{"formula": "Y4Ir3Ga intermetallic", "sg": "Pmm2", "xc": "r²SCAN", "mean Bader charge (Y) [e]": 1.65, "mean Bader charge (Ir) [e]": -1.91, "mean Bader charge (Ga) [e]": -0.88}
{"formula": "lanthanum scandium oxide La2Sc2O", "sg": "P4/mmm", "xc": "r²SCAN", "plasma frequency [eV]": 3.57, "rms Fermi velocity [×10⁵ m/s]": 4.23, "resistivity times mean free path [×10⁻¹⁶ Ω m²]": 17.1, "lowest plasma frequency [eV]": 3.35, "highest plasma frequency [eV]": 3.96, "resistivity times mean free path along best axis [×10⁻¹⁶ Ω m²]": 15.3}
{"formula": "strontium chromium fluoride Sr5Cr3F19", "sg": "P1", "xc": "r2SCAN+U", "energy above hull [meV/atom]": 41, "density [g/cm³]": 4.15}
{"formula": "strontium bismuth iron oxide Sr2BiFeO6", "sg": "Fm-3m", "xc": "HSE06", "calculated band gap [eV]": 1.47}
{"formula": "Li2PbMgCl6", "sg": "R3", "xc": "r²SCAN", "electron density of states mass [m_e]": 1.3, "effective density of conduction states at 300 K [per cm³]": 3.5e+19, "distance to the next conduction band [eV]": 0.76, "hole mass [m_e]": 4.4, "hole density of states mass [m_e]": 14, "effective density of valence states at 300 K [per cm³]": 1.3e+21}
{"formula": "C10H6F4I2N2S", "sg": "P-1", "xc": "r2SCAN+rVV10", "calculated band gap [eV]": 2.42}
{"formula": "hafnium platinum antimonide Hf2Pt9Sb", "sg": "P4/mmm", "case": "recoil-free γ-ray resonance absorption by antimony-121", "xc": "r²SCAN", "isomer shift against InSb (Sb) [mm/s]": 0.76, "quadrupole coupling (Sb) [mm/s]": -2.79, "field gradient Vzz (Sb) [×10²¹ V/m²]": 6.37, "field gradient's asymmetry (Sb)": 0.00}
{"formula": "NbCoNiPt intermetallic", "sg": "Pmmm", "xc": "r²SCAN", "shear modulus [GPa]": 112, "Young's modulus [GPa]": 287, "Poisson ratio": 0.29, "density [g/cm³]": 12.7, "hydrostatic bulk modulus [GPa]": 223, "universal anisotropy index": 0.39}
{"formula": "1T-Gd2CCl2", "sg": "P-3m1", "xc": "HSE06", "calculated least direct gap [eV]": 1.47}
{"formula": "Ca2Mn(BO3)2", "sg": "C2/m", "xc": "r2SCAN+U shifted to the HSE06 gap", "refractive index at 589 nm (at 9° from c)": 1.75, "refractive index at 589 nm (along b)": 1.80, "refractive index at 589 nm (nearly perpendicular to the bc plane)": 1.82}
{"formula": "KFe(HSO4)(SO4)·2H2O", "sg": "P1", "xc": "r2SCAN+U", "formation energy [eV per atom]": -1.52}
{"formula": "lithium palladium fluoride Li3PdF6", "sg": "R-3", "xc": "r²SCAN", "magnetisation [T]": 0.10}
{"formula": "hafnium zinc aluminum carbide Hf4ZnAlC2", "sg": "P-6m2", "xc": "r²SCAN", "reflectance (450 nm) [%]": 39, "reflectance (550 nm) [%]": 39, "reflectance (633 nm) [%]": 50, "reflectance (650 nm) [%]": 52}
{"formula": "yttrium cobalt iridium boride Y2Co2IrB6", "sg": "Cmmm", "xc": "r²SCAN", "formation energy [eV per atom]": -0.60}
{"formula": "LaAgZn intermetallic", "sg": "C2/m", "xc": "r²SCAN", "shear modulus [GPa]": 15.1, "Young's modulus [GPa]": 41.8, "Poisson ratio": 0.38, "density [g/cm³]": 7.41, "hydrostatic bulk modulus [GPa]": 55.7, "universal anisotropy index": 0.78}
{"formula": "potassium lithium thorium sulfide K2Li2ThS4", "sg": "C2/m", "xc": "HSE06", "calculated least direct gap [eV]": 3.49, "calculated band gap with spin-orbit coupling [eV]": 3.50, "calculated least direct gap with spin-orbit coupling [eV]": 3.50}